Calculated properties

[B3LYP-D4/C-PCM] first transition state in the aqueous cleavage of the Si-N bond of Si(NH2)3-NH2 (a cluster model of silicon nitride) by acid hydrolysis with H3O⁺, no further explicit waters, etchant at 1 mol/L, associative path; at this point: Si-O forms and H transfer: Si–N_LG distance (LG: leaving group) = 1.816 Å, absolute value of the imaginary frequency = 1379 cm⁻¹, Si-O distance (forming bond) = 1.964 Å, angle between the forming bond and the leaving-group bond = 76 degrees
[B3LYP-D4/C-PCM] first transition state in the aqueous cleavage of the Si-N bond of Si(NH2)2F-N(SiH3)2 (a cluster model of silicon nitride) by HO2⁻ (keeping its O-O bond), 3 further explicit waters, etchant at 1 mol/L, associative path; at this point: Si-O forms and H transfer: Si–N_LG distance (LG: leaving group) = 1.744 Å, absolute value of the imaginary frequency = 93 cm⁻¹, Si-O distance (forming bond) = 2.294 Å, angle between the forming bond and the leaving-group bond = 86 degrees
[B3LYP-D4/C-PCM] intermediate IM1 of aqueous-phase Si–N cleavage by H3PO4 in the Si3N4 model cluster SiF3-N(SiH3)2, 1 further explicit water, etchant at 1 mol/L, associative path; at this point: adduct: Si–N_LG distance (LG: leaving group) = 1.721 Å, length of the new Si-O bond = 1.844 Å, new bond–leaving group bond angle = 90 degrees
[B3LYP-D4/C-PCM] the second transition state in the aqueous cleavage of the Si-N bond of Si(OH)3-NH2 (a cluster model of silicon nitride) by OH⁻, 2 further explicit waters, etchant at 1 mol/L, associative path; at this point: H transfer: Si–N_LG distance (LG: leaving group) = 1.871 Å, absolute value of the imaginary frequency = 1003 cm⁻¹
[B3LYP-D4/C-PCM] sixth intermediate in the aqueous cleavage of the Si-N bond of SiF2-NH in the ring SiF2NH(SiH2NH) (a cluster model of silicon nitride) by water (helped by H3PO4), 3 further explicit waters, etchant at 1 mol/L, associative path; at this point: adduct: Si–N_LG distance (LG: leaving group) = 2.110 Å, length of the new Si-O bond = 1.648 Å, new bond–leaving group bond angle = 89 degrees
[B3LYP-D4/C-PCM] sixth transition state in the aqueous cleavage of the Si-N bond of Si(NH2)2(OH)-N(SiH3)2 (a cluster model of silicon nitride) by two HF, 3 further explicit waters, etchant at 1 mol/L, its parts already together, associative path; at this point: Si-N breaks: Si–N_LG distance (LG: leaving group) = 2.656 Å, absolute value of the imaginary frequency = 68 cm⁻¹
[B3LYP-D4/C-PCM] third intermediate in the aqueous cleavage of the Si-N bond of Si(NH2)2-NH in the ring Si(NH2)2NH(SiH2NH)3 (a cluster model of silicon nitride) by water (helped by H3PO4), 3 further explicit waters, etchant at 1 mol/L, associative path; at this point: adduct: Si–N_LG distance (LG: leaving group) = 1.786 Å
[B3LYP-D4/C-PCM] second TS of F⁻-induced Si–N bond scission in aqueous SiF3-NHSi(CH3)3 (a molecular model of SiCN), 3 further explicit waters, etchant at 1 mol/L, associative path; at this point: Si-O forms: Si–N_LG distance (LG: leaving group) = 1.767 Å, absolute value of the imaginary frequency = 83 cm⁻¹, Si-O distance (forming bond) = 2.593 Å, angle between the forming bond and the leaving-group bond = 85 degrees
[B3LYP-D4/C-PCM] TS2 for F⁻-mediated Si–N bond cleavage of SiF3–NHSiF3 in water, a cluster model of Si₃N₄, 3 further explicit waters, etchant at 1 mol/L, associative path; at this point: Si-O forms: Si–N_LG distance (LG: leaving group) = 1.759 Å, absolute value of the imaginary frequency = 81 cm⁻¹, Si-O distance (forming bond) = 2.764 Å, angle between the forming bond and the leaving-group bond = 79 degrees
[B3LYP-D4/C-PCM] third saddle point along the aqueous F⁻-mediated Si-N bond breaking of Si(NH2)3-NH2 (cluster model for silicon nitride), 4 further explicit waters, etchant at 1 mol/L, associative path; at this point: Si-N breaks: Si–N_LG distance (LG: leaving group) = 2.695 Å, absolute value of the imaginary frequency = 64 cm⁻¹
[B3LYP-D4/C-PCM] second transition state in the aqueous cleavage of the Si-N bond of Si(OPO(OH)2)(OH)2-NHSiH3 (a cluster model of nitride in phosphoric acid) by two HF, 3 further explicit waters, etchant at 1 mol/L, its parts already together, associative path; at this point: H transfer: Si–N_LG distance (LG: leaving group) = 1.791 Å, absolute value of the imaginary frequency = 754 cm⁻¹
[B3LYP-D4/C-PCM] the second intermediate in the aqueous cleavage of the Si-N bond of Si(NH2)2-NH in the ring Si(NH2)2NH(SiH2NH)3 (a cluster model of silicon nitride) by F⁻, 3 further explicit waters, etchant at 1 mol/L, associative path; at this point: adduct: Si–N_LG distance (LG: leaving group) = 1.750 Å, length of the new Si-F bond = 1.726 Å, new bond–leaving group bond angle = 92 degrees
[B3LYP-D4/C-PCM] intermediate in the aqueous cleavage of the Si-N bond of Si(NH2)(OH)2-NH2 (a cluster model of silicon nitride) by H3PO4 with H3O⁺, 3 further explicit waters, etchant at 1 mol/L, its parts already together, associative path; at this point: adduct: Si–N_LG distance (LG: leaving group) = 1.939 Å